Simulation summary

compound, case, theory, remark, "molecular E_ads, negative for exothermic adsorption [eV]"
clean Ru(0001), "dichlorobis(cyclopentadienyl)hafnium adsorbed on a full inhibitor layer of bis(dimethylamino)dimethylsilane (bound by SiMe2(NMe2)2 → SiC6H17N2* + ½ H2; 1.9 per nm²), less one molecule per cell,, 1.57 nm² cell", rev-vdW-DF2//r2SCAN+rVV10, not checked against measurements, -1.04
amorphous SiO2 surface bearing 4.1 OH groups per nm², "bis(ethylcyclopentadienyl)ruthenium adsorbed on a full inhibitor layer of trimethoxy(phenyl)silane (bound by SiPh(OMe)3 + H* → SiC8H11O2* + CH4O; 2.1 per nm²), 1.45 nm² cell", rev-vdW-DF2//r2SCAN+rVV10, not checked against measurements; one patch of a glass that a learned potential made; the slab has a lower form, -0.62